DFT results

indium zinc oxide (In2Zn2O5) (P-3m1), on the lattice of Sc2Zn2O5 by rev-vdW-DF2 → elastic stiffness c13 59.41 GPa, elastic stiffness c33 117.4 GPa, elastic stiffness c44 21.71 GPa, ν (Hill average) 0.353
Sn-Pd-Cu compound SnPd2Cu (P4/mmm) by DFT-PBEsol → elastic stiffness c13 145.4 GPa, elastic stiffness c33 220.0 GPa, elastic stiffness c44 66.27 GPa, ν (Hill average) 0.354, aggregate compressional wave velocity VP 4.679 km/s, S-wave velocity of the polycrystalline material 2.223 km/s
NbPd2Al (P4/mmm) by DFT-r2SCAN → elastic stiffness c13 163.7 GPa, elastic stiffness c33 253.3 GPa, elastic stiffness c44 114.5 GPa, ν (Hill average) 0.322, aggregate compressional wave velocity VP 5.680 km/s, S-wave velocity of the polycrystalline material 2.913 km/s
Ir-Pt compound IrPt (I4_1/amd) by DFT-r2SCAN → elastic stiffness c13 244.2 GPa, elastic stiffness c33 489.4 GPa, elastic stiffness c44 162.3 GPa, ν (Hill average) 0.307, aggregate compressional wave velocity VP 4.879 km/s, S-wave velocity of the polycrystalline material 2.575 km/s
AlRbAsH (P6_3mc) by DFT-r2SCAN → elastic stiffness c13 17.03 GPa, elastic stiffness c33 55.54 GPa, elastic stiffness c44 23.34 GPa, ν (Hill average) 0.230, aggregate compressional wave velocity VP 4.581 km/s, S-wave velocity of the polycrystalline material 2.712 km/s
CoNi2In3 (P-3m1) by DFT-r2SCAN → elastic stiffness c13 74.18 GPa, elastic stiffness c33 232.3 GPa, elastic stiffness c44 41.59 GPa, maximum spin magnetic moment on a single atom 1.537 μ_B, ν (Hill average) 0.325, aggregate compressional wave velocity VP 4.520 km/s
MgRaAsH (P3m1) by DFT-r2SCAN → elastic stiffness c13 21.42 GPa, elastic stiffness c33 50.35 GPa, elastic stiffness c44 31.67 GPa, ν (Hill average) 0.228, aggregate compressional wave velocity VP 3.693 km/s, S-wave velocity of the polycrystalline material 2.192 km/s
Ga5C3N (P6_3mc) by DFT-r2SCAN → elastic stiffness c13 59.10 GPa, elastic stiffness c33 282.1 GPa, elastic stiffness c44 89.86 GPa, ν (Hill average) 0.224, aggregate compressional wave velocity VP 6.986 km/s, S-wave velocity of the polycrystalline material 4.167 km/s
Fe-Pd-Ni compound FePdNi6 (P4/mmm) by DFT-r2SCAN → elastic stiffness c13 173.5 GPa, elastic stiffness c33 276.3 GPa, elastic stiffness c44 130.0 GPa, maximum spin magnetic moment on a single atom 3.184 μ_B, orbital moment of the most magnetic element 0.049 μ_B, ν (Hill average) 0.307
Ba4CaO5 (I4/m) by DFT-PBEsol → elastic stiffness c13 47.81 GPa, elastic stiffness c33 133.2 GPa, elastic stiffness c44 36.52 GPa, ν (Hill average) 0.283, aggregate compressional wave velocity VP 4.766 km/s, S-wave velocity of the polycrystalline material 2.621 km/s
Hf2O (P-3m1) by DFT-PBEsol → elastic stiffness c13 128.3 GPa, elastic stiffness c33 326.5 GPa, elastic stiffness c44 117.4 GPa, ν (Hill average) 0.263, aggregate compressional wave velocity VP 4.943 km/s, S-wave velocity of the polycrystalline material 2.801 km/s
barium cadmium oxide (Ba2CdO3) (I4/mmm) by DFT-r2SCAN → elastic stiffness c13 41.75 GPa, elastic stiffness c33 105.8 GPa, elastic stiffness c44 25.27 GPa, ν (Hill average) 0.298, aggregate compressional wave velocity VP 4.076 km/s, S-wave velocity of the polycrystalline material 2.186 km/s
CaTlSbBr6 (P312) by DFT-PBEsol → elastic stiffness c13 11.37 GPa, elastic stiffness c33 13.86 GPa, elastic stiffness c44 6.78 GPa, ν (Hill average) 0.350, aggregate compressional wave velocity VP 2.231 km/s, S-wave velocity of the polycrystalline material 1.071 km/s
ordered Cd0.125Mg0.875S0.75Se0.25 (P3m1) by DFT-PBEsol → elastic stiffness c13 38.57 GPa, elastic stiffness c33 90.58 GPa, elastic stiffness c44 14.59 GPa, ν (Hill average) 0.361, aggregate compressional wave velocity VP 5.321 km/s, S-wave velocity of the polycrystalline material 2.482 km/s
gadolinium copper sulfide (Gd2Cu2S5) (P4_2/m) by DFT-r2SCAN → elastic stiffness c13 50.30 GPa, elastic stiffness c33 165.3 GPa, elastic stiffness c44 0.86 GPa, maximum spin magnetic moment on a single atom 6.983 μ_B, ν (Hill average) 0.429
TaAlN2O (P4mm), at 10 GPa by HSE12s+SOC → elastic stiffness c13 114.4 GPa, elastic stiffness c33 100.3 GPa, elastic stiffness c44 25.53 GPa, ν (Hill average) 0.307, aggregate compressional wave velocity VP 5.559 km/s, S-wave velocity of the polycrystalline material 2.936 km/s